First-principles data

At the r2SCAN+rVV10 level, amorphous silicon potassium oxide (K/(Si+K) = 0.13) (remark: a learned potential made the glass; this method failed its lab check; its conductivities tend to be low) shows a Allen-Feldman thermal conductivity (600 K) of 0.970 W/(m K).
According to r2SCAN+rVV10, amorphous silicon boron oxide (B/(Si+B) = 0.06) (remark: a learned potential made the glass; this method failed its lab check; its conductivities tend to be low) has a Allen-Feldman thermal conductivity (100 K) of 0.473 W/(m K), a Allen-Feldman thermal conductivity (150 K) of 0.656 W/(m K), a Allen-Feldman thermal conductivity (200 K) of 0.784 W/(m K), a Allen-Feldman thermal conductivity (250 K) of 0.877 W/(m K), a Allen-Feldman thermal conductivity (400 K) of 1.04 W/(m K) and a Allen-Feldman thermal conductivity (500 K) of 1.11 W/(m K).
According to r2SCAN+rVV10, amorphous Ge35Si26Se39 (remark: a learned potential made the glass; this method failed its lab check; its conductivities tend to be low) has a Allen-Feldman thermal conductivity (600 K) of 0.228 W/(m K).
At the r2SCAN+rVV10 level, amorphous hafnium titanium silicon oxide (Hf0.59Ti0.31Si0.1O2) (remark: a learned potential made the glass; this method failed its lab check; its conductivities tend to be low) shows a Allen-Feldman thermal conductivity (600 K) of 0.988 W/(m K).
At the r2SCAN+rVV10 level, amorphous In49Sn39Si12 oxide (remark: a learned potential made the glass; this method failed its lab check; its conductivities tend to be low) shows a Allen-Feldman thermal conductivity (100 K) of 0.415 W/(m K), a Allen-Feldman thermal conductivity (150 K) of 0.545 W/(m K), a Allen-Feldman thermal conductivity (200 K) of 0.632 W/(m K), a Allen-Feldman thermal conductivity (250 K) of 0.693 W/(m K), a Allen-Feldman thermal conductivity (400 K) of 0.786 W/(m K) and a Allen-Feldman thermal conductivity (500 K) of 0.814 W/(m K).
According to r2SCAN+rVV10, a-SiMgON (36.2 at.% Si, 5.4 at.% Mg, 19.9 at.% O and 38.6 at.% N) (remark: a learned potential made the glass; this method failed its lab check; its conductivities tend to be low) has a Allen-Feldman thermal conductivity (600 K) of 1.56 W/(m K).
According to r2SCAN+rVV10, a-SiAlON (29.6 at.% Si, 7.9 at.% Al, 45.7 at.% O and 16.9 at.% N) (remark: a learned potential made the glass; this method failed its lab check; its conductivities tend to be low) has a Allen-Feldman thermal conductivity (100 K) of 0.439 W/(m K), a Allen-Feldman thermal conductivity (150 K) of 0.652 W/(m K), a Allen-Feldman thermal conductivity (200 K) of 0.809 W/(m K), a Allen-Feldman thermal conductivity (250 K) of 0.925 W/(m K), a Allen-Feldman thermal conductivity (400 K) of 1.13 W/(m K) and a Allen-Feldman thermal conductivity (500 K) of 1.21 W/(m K).
At the r2SCAN+rVV10 level, amorphous zinc tin aluminum oxide (Sn/(Zn+Sn+Al) = 0.25, Al/(Zn+Sn+Al) = 0.07) (remark: a learned potential made the glass; this method failed its lab check; its conductivities tend to be low) shows a Allen-Feldman thermal conductivity (600 K) of 0.897 W/(m K).
At the r2SCAN+rVV10 level, amorphous Hf84Zr16 oxide (remark: a learned potential made the glass; this method failed its lab check; its conductivities tend to be low) shows a Allen-Feldman thermal conductivity (600 K) of 1.03 W/(m K).
At the r2SCAN+rVV10 level, a-As–Sb–Te–Se (17 at.% As, 13 at.% Sb, 26 at.% Te and 44 at.% Se) (remark: a learned potential made the glass; this method failed its lab check; its conductivities tend to be low) shows a Allen-Feldman thermal conductivity (600 K) of 0.150 W/(m K).
At the r2SCAN+rVV10 level, amorphous In37Hf25Ga20Zn18 oxide (remark: a learned potential made the glass; this method failed its lab check; its conductivities tend to be low) shows a Allen-Feldman thermal conductivity (100 K) of 0.424 W/(m K), a Allen-Feldman thermal conductivity (150 K) of 0.561 W/(m K), a Allen-Feldman thermal conductivity (200 K) of 0.658 W/(m K), a Allen-Feldman thermal conductivity (250 K) of 0.727 W/(m K), a Allen-Feldman thermal conductivity (400 K) of 0.835 W/(m K) and a Allen-Feldman thermal conductivity (500 K) of 0.867 W/(m K).
At the r2SCAN+rVV10 level, a-SiBON (32.5 at.% Si, 1.7 at.% B, 62.5 at.% O and 3.3 at.% N) (remark: a learned potential made the glass; the cells have voids; this method failed its lab check; its conductivities tend to be low) shows a Allen-Feldman thermal conductivity (600 K) of 1.15 W/(m K).
According to r2SCAN+rVV10, amorphous Si92Zr8 oxide (remark: a learned potential made the glass; this method failed its lab check; its conductivities tend to be low) has a Allen-Feldman thermal conductivity (100 K) of 0.455 W/(m K), a Allen-Feldman thermal conductivity (150 K) of 0.623 W/(m K), a Allen-Feldman thermal conductivity (200 K) of 0.738 W/(m K), a Allen-Feldman thermal conductivity (250 K) of 0.821 W/(m K), a Allen-Feldman thermal conductivity (400 K) of 0.971 W/(m K) and a Allen-Feldman thermal conductivity (500 K) of 1.03 W/(m K).
According to r2SCAN+rVV10, amorphous Ge6Te77S17 (remark: a learned potential made the glass; the alloy has partly unmixed; this method failed its lab check; its conductivities tend to be low) has a Allen-Feldman thermal conductivity (100 K) of 0.131 W/(m K), a Allen-Feldman thermal conductivity (150 K) of 0.135 W/(m K), a Allen-Feldman thermal conductivity (200 K) of 0.137 W/(m K), a Allen-Feldman thermal conductivity (250 K) of 0.138 W/(m K), a Allen-Feldman thermal conductivity (400 K) of 0.139 W/(m K) and a Allen-Feldman thermal conductivity (500 K) of 0.139 W/(m K).
At the r2SCAN+rVV10 level, amorphous Si83Ba17 oxide (remark: a learned potential made the glass; this method failed its lab check; its conductivities tend to be low) shows a Allen-Feldman thermal conductivity (100 K) of 0.360 W/(m K), a Allen-Feldman thermal conductivity (150 K) of 0.487 W/(m K), a Allen-Feldman thermal conductivity (200 K) of 0.578 W/(m K), a Allen-Feldman thermal conductivity (250 K) of 0.645 W/(m K), a Allen-Feldman thermal conductivity (400 K) of 0.767 W/(m K) and a Allen-Feldman thermal conductivity (500 K) of 0.813 W/(m K).
At the r2SCAN+rVV10 level, a-Ge–Sb–Se (7 at.% Ge, 25 at.% Sb and 68 at.% Se) (remark: a learned potential made the glass; this method failed its lab check; its conductivities tend to be low) shows a Allen-Feldman thermal conductivity (100 K) of 0.136 W/(m K), a Allen-Feldman thermal conductivity (150 K) of 0.144 W/(m K), a Allen-Feldman thermal conductivity (200 K) of 0.147 W/(m K), a Allen-Feldman thermal conductivity (250 K) of 0.148 W/(m K), a Allen-Feldman thermal conductivity (400 K) of 0.150 W/(m K) and a Allen-Feldman thermal conductivity (500 K) of 0.150 W/(m K).
According to r2SCAN+rVV10, amorphous aluminum silicon lithium strontium oxide (Si/(Al+Si+Li+Sr) = 0.28, Li/(Al+Si+Li+Sr) = 0.11, Sr/(Al+Si+Li+Sr) = 0.08) (remark: a learned potential made the glass; this method failed its lab check; its conductivities tend to be low) has a Allen-Feldman thermal conductivity (100 K) of 0.458 W/(m K), a Allen-Feldman thermal conductivity (150 K) of 0.674 W/(m K), a Allen-Feldman thermal conductivity (200 K) of 0.830 W/(m K), a Allen-Feldman thermal conductivity (250 K) of 0.943 W/(m K), a Allen-Feldman thermal conductivity (400 K) of 1.13 W/(m K) and a Allen-Feldman thermal conductivity (500 K) of 1.20 W/(m K).
At the r2SCAN+rVV10 level, a-Si0.877N0.123:H (27 at.% H, 2.388 g/cc) (remark: a learned potential made the glass; this method failed its lab check; its conductivities tend to be low) shows a Allen-Feldman thermal conductivity (600 K) of 0.696 W/(m K).
According to r2SCAN+rVV10, a-Ga–Ge–Te–Se (30 at.% Ga, 25 at.% Ge, 12 at.% Te and 33 at.% Se) (remark: a learned potential made the glass; this method failed its lab check; its conductivities tend to be low) has a Allen-Feldman thermal conductivity (100 K) of 0.195 W/(m K), a Allen-Feldman thermal conductivity (150 K) of 0.212 W/(m K), a Allen-Feldman thermal conductivity (200 K) of 0.219 W/(m K), a Allen-Feldman thermal conductivity (250 K) of 0.223 W/(m K), a Allen-Feldman thermal conductivity (400 K) of 0.227 W/(m K) and a Allen-Feldman thermal conductivity (500 K) of 0.228 W/(m K).
At the r2SCAN+rVV10 level, amorphous Si oxynitride with 23% N (remark: a learned potential made the glass; the cells have voids; this method failed its lab check; its conductivities tend to be low) shows a Allen-Feldman thermal conductivity (600 K) of 1.25 W/(m K).
At the r2SCAN+rVV10 level, a-Ge–As–S (10 at.% Ge, 32 at.% As and 58 at.% S) (remark: a learned potential made the glass; this method failed its lab check; its conductivities tend to be low) shows a Allen-Feldman thermal conductivity (100 K) of 0.154 W/(m K), a Allen-Feldman thermal conductivity (150 K) of 0.171 W/(m K), a Allen-Feldman thermal conductivity (200 K) of 0.180 W/(m K), a Allen-Feldman thermal conductivity (250 K) of 0.185 W/(m K), a Allen-Feldman thermal conductivity (400 K) of 0.192 W/(m K) and a Allen-Feldman thermal conductivity (500 K) of 0.194 W/(m K).
At the r2SCAN+rVV10 level, a-Zr22Sr19.5O48.6N9.9 (remark: a learned potential made the glass; this method failed its lab check; its conductivities tend to be low) shows a Allen-Feldman thermal conductivity (100 K) of 0.423 W/(m K), a Allen-Feldman thermal conductivity (150 K) of 0.551 W/(m K), a Allen-Feldman thermal conductivity (200 K) of 0.637 W/(m K), a Allen-Feldman thermal conductivity (250 K) of 0.695 W/(m K), a Allen-Feldman thermal conductivity (400 K) of 0.782 W/(m K) and a Allen-Feldman thermal conductivity (500 K) of 0.807 W/(m K).
According to r2SCAN+rVV10, amorphous tantalum aluminum oxide (Al/(Ta+Al) = 0.27) (remark: a learned potential made the glass; this method failed its lab check; its conductivities tend to be low) has a Allen-Feldman thermal conductivity (600 K) of 0.813 W/(m K).
According to r2SCAN+rVV10, amorphous As27Sb23Se50 (remark: a learned potential made the glass; this method failed its lab check; its conductivities tend to be low) has a Allen-Feldman thermal conductivity (100 K) of 0.147 W/(m K), a Allen-Feldman thermal conductivity (150 K) of 0.156 W/(m K), a Allen-Feldman thermal conductivity (200 K) of 0.159 W/(m K), a Allen-Feldman thermal conductivity (250 K) of 0.161 W/(m K), a Allen-Feldman thermal conductivity (400 K) of 0.163 W/(m K) and a Allen-Feldman thermal conductivity (500 K) of 0.163 W/(m K).
According to r2SCAN+rVV10, a-Ge–As–Se (18 at.% Ge, 40 at.% As and 42 at.% Se) (remark: a learned potential made the glass; this method failed its lab check; its conductivities tend to be low) has a Allen-Feldman thermal conductivity (600 K) of 0.160 W/(m K).
At the r2SCAN+rVV10 level, amorphous Si78Al22 oxynitride with 64% N (remark: a learned potential made the glass; this method failed its lab check; its conductivities tend to be low) shows a Allen-Feldman thermal conductivity (100 K) of 0.476 W/(m K), a Allen-Feldman thermal conductivity (150 K) of 0.757 W/(m K), a Allen-Feldman thermal conductivity (200 K) of 0.973 W/(m K), a Allen-Feldman thermal conductivity (250 K) of 1.14 W/(m K), a Allen-Feldman thermal conductivity (400 K) of 1.42 W/(m K) and a Allen-Feldman thermal conductivity (500 K) of 1.52 W/(m K).
At the r2SCAN+rVV10 level, amorphous Si66Al12P12Y10 oxide (remark: a learned potential made the glass; this method failed its lab check; its conductivities tend to be low) shows a Allen-Feldman thermal conductivity (100 K) of 0.418 W/(m K), a Allen-Feldman thermal conductivity (150 K) of 0.573 W/(m K), a Allen-Feldman thermal conductivity (200 K) of 0.680 W/(m K), a Allen-Feldman thermal conductivity (250 K) of 0.757 W/(m K), a Allen-Feldman thermal conductivity (400 K) of 0.897 W/(m K) and a Allen-Feldman thermal conductivity (500 K) of 0.950 W/(m K).
According to r2SCAN+rVV10, a-HfAlON (36.2 at.% Hf, 2.7 at.% Al, 30.6 at.% O and 30.6 at.% N) (remark: a learned potential made the glass; this method failed its lab check; its conductivities tend to be low) has a Allen-Feldman thermal conductivity (100 K) of 0.402 W/(m K), a Allen-Feldman thermal conductivity (150 K) of 0.544 W/(m K), a Allen-Feldman thermal conductivity (200 K) of 0.658 W/(m K), a Allen-Feldman thermal conductivity (250 K) of 0.743 W/(m K), a Allen-Feldman thermal conductivity (400 K) of 0.885 W/(m K) and a Allen-Feldman thermal conductivity (500 K) of 0.930 W/(m K).
According to r2SCAN+rVV10, a-SiN (atomic ratio Si:N = 83:17, 2.543 g/cc) (remark: a learned potential made the glass; this method failed its lab check; its conductivities tend to be low) has a Allen-Feldman thermal conductivity (600 K) of 0.861 W/(m K).
At the r2SCAN+rVV10 level, amorphous La71Ti15Y14 oxide (remark: a learned potential made the glass; this method failed its lab check; its conductivities tend to be low) shows a Allen-Feldman thermal conductivity (100 K) of 0.434 W/(m K), a Allen-Feldman thermal conductivity (150 K) of 0.572 W/(m K), a Allen-Feldman thermal conductivity (200 K) of 0.662 W/(m K), a Allen-Feldman thermal conductivity (250 K) of 0.721 W/(m K), a Allen-Feldman thermal conductivity (400 K) of 0.807 W/(m K) and a Allen-Feldman thermal conductivity (500 K) of 0.832 W/(m K).
At the r2SCAN+rVV10 level, a-Ge–Te–Se (34 at.% Ge, 15 at.% Te and 51 at.% Se) (remark: a learned potential made the glass; this method failed its lab check; its conductivities tend to be low) shows a Allen-Feldman thermal conductivity (600 K) of 0.149 W/(m K).
According to r2SCAN+rVV10, a-Ge–As–Se (16 at.% Ge, 31 at.% As and 53 at.% Se) (remark: a learned potential made the glass; this method failed its lab check; its conductivities tend to be low) has a Allen-Feldman thermal conductivity (600 K) of 0.149 W/(m K).